DFT results

Compound & Space group & Method & Result & measured \\
\hline
YPdSi2 & R-3m & GGA-PBEsol & average volume per atom 17.6 Å^3/atom & - \\
C15 NbCo2 & #227 & r2SCAN-L & calculated E_gap 0.00 eV & band gap = 0 eV (MgCu2 type, a metal, no gap) \\